TaNb$_2$N$_3$ in P$\bar{6}$m2 (temperature: 300, doping: 20) was studied in a constant relaxation time in r²SCAN with spin-orbit coupling, where its CRTA Seebeck coefficient α at an n-type carrier density of 10²⁰ cm⁻³ and 300 K equals -1 μV/K and its constant-relaxation-time thermoelectric power for 10²⁰ holes/cm³ at 300 K equals 35 μV/K.